Calculated properties

HSE06 on r2SCAN geometries gives a Ga atom (neighbours O at 1.88, 1.95, 1.99 and 1.99 Å; H at 1.68 Å; nearest metal Ga at 2.80 Å; 1.68 Å from the defect) at an O vacancy holding one H (charge -1; as H on metal; the missing O was bonded to 1 In, 1 Ga and 2 Zn; nearest metals Ga at 1.9 Å, In at 2.2 Å, Zn at 2.2 Å, Zn at 2.7 Å and Zn at 3.6 Å) in non-crystalline InGaZnO4 formed by cooling at 270 kelvin per picosecond (remark: such values missed their lab check; a learned potential made the glass; it may ionize in a larger cell; metals trap two of the electrons, and in HSE06 such forms are almost never as stable as charge +1; the sign means little, as η is near 1) a C_Q(⁷¹Ga) of -7.9 MHz and a quadrupole asymmetry parameter η of 0.96.